Simulation summary

Formula; Case; Theory; Remark; Result
amorphous form of Ga2O3; "Ga atom (neighbours O at 1.81, 1.86, 1.89 and 1.90 Å; nearest metal Ga at 2.74 Å; 3.11 Å from the defect) at an O vacancy (charge +1; the missing O was bonded to 3 Ga; nearest metals Ga at 1.7 Å, Ga at 1.8 Å, Ga at 2.1 Å, Ga at 3.1 Å and Ga at 3.1 Å)"; LAK on r2SCAN geometries; "not checked against measurements; a learned potential made the glass; the isotropic part lacks core polarization; this form is never the stable one in HSE06"; "isotropic hyperfine parameter for ⁶⁹Ga 125 MHz; smallest-magnitude ⁶⁹Ga A-tensor principal value 121 MHz; intermediate-magnitude principal value of the ⁶⁹Ga hyperfine tensor 121 MHz; ⁶⁹Ga hyperfine tensor eigenvalue of greatest magnitude 133 MHz"
amorphous oxide of Ga and Zn in the atomic ratio 1:1; "Ga atom (neighbours O at 1.84, 1.85, 1.87 and 1.89 Å; nearest metal Ga at 3.02 Å; 4.6 Å from the defect) at an O vacancy (charge +1; the missing O was bonded to 1 Ga and 2 Zn; nearest metals Ga at 1.6 Å, Zn at 1.9 Å, Zn at 1.9 Å, Zn at 3.4 Å and Zn at 3.5 Å)"; HSE06 on r2SCAN geometries; "not checked against measurements; a learned potential made the glass; this method's Ga and In couplings were 30 to 70% too small in two measured radicals; the isotropic part lacks core polarization; this form is never the stable one in HSE06"; "isotropic hyperfine parameter for ⁶⁹Ga 70.0 MHz; smallest-magnitude ⁶⁹Ga A-tensor principal value 67.6 MHz; intermediate-magnitude principal value of the ⁶⁹Ga hyperfine tensor 67.9 MHz; ⁶⁹Ga hyperfine tensor eigenvalue of greatest magnitude 74.6 MHz"
amorphous In-Ga oxide (In:Ga = 1:5); "metal with the most spin at interstitial H (charge 0; with a neutral H atom or a hole on O)"; r²SCAN; "not checked against measurements; a learned potential made the glass; this method's Ga and In couplings were 30 to 70% too small in two measured radicals; the isotropic part lacks core polarization; such forms are almost never the stable ones; most sites aren't minima in HSE06"; "isotropic ⁶⁹Ga hyperfine coupling (mean over 5 sites where that is Ga) -90.0 MHz; isotropic ⁶⁹Ga hyperfine coupling (lowest of 5 sites where that is Ga) -132 MHz; isotropic ⁶⁹Ga hyperfine coupling (highest of 5 sites where that is Ga) 17.0 MHz; scatter (1σ) of the isotropic ⁶⁹Ga hyperfine coupling (over 5 sites where that is Ga) 62.0 MHz"
amorphous InGaZnO4 cooled from the melt at 270 K/ps; "Ga atom (neighbours O at 1.81, 1.87 and 1.89 Å; nearest metal In at 2.93 Å; 2.34 Å from the defect) with the most spin in its sphere at an O vacancy holding one H (charge 0; as H on metal; the missing O was bonded to 1 In, 1 Ga and 2 Zn; nearest metals Zn at 1.7 Å, In at 2.1 Å, Ga at 2.3 Å, Zn at 2.4 Å and In at 3.4 Å)"; r²SCAN; "not checked against measurements; a learned potential made the glass; it may ionize in a larger cell; this method's Ga and In couplings were 30 to 70% too small in two measured radicals; the isotropic part lacks core polarization; this form is never the stable one in HSE06"; "isotropic hyperfine parameter for ⁶⁹Ga 1471 MHz; smallest-magnitude ⁶⁹Ga A-tensor principal value 1415 MHz; intermediate-magnitude principal value of the ⁶⁹Ga hyperfine tensor 1420 MHz; ⁶⁹Ga hyperfine tensor eigenvalue of greatest magnitude 1580 MHz"
amorphous oxide of Ga and Zn in the atomic ratio 5:1; "Ga atom (neighbours O at 1.79, 1.82, 1.89 and 1.90 Å; nearest metal Ga at 2.89 Å; 4.61 Å from the defect) at an O vacancy holding two H (charge +1; as H2; the missing O was bonded to 3 Ga; nearest metals Ga at 1.7 Å, Ga at 2.6 Å, Ga at 2.8 Å, Ga at 2.9 Å and Ga at 3.4 Å)"; r²SCAN; "not checked against measurements; a learned potential made the glass; this method's Ga and In couplings were 30 to 70% too small in two measured radicals; the isotropic part lacks core polarization; this form is never the stable one in HSE06"; "isotropic hyperfine parameter for ⁶⁹Ga 23.2 MHz; smallest-magnitude ⁶⁹Ga A-tensor principal value 22.4 MHz; intermediate-magnitude principal value of the ⁶⁹Ga hyperfine tensor 22.7 MHz; ⁶⁹Ga hyperfine tensor eigenvalue of greatest magnitude 24.5 MHz"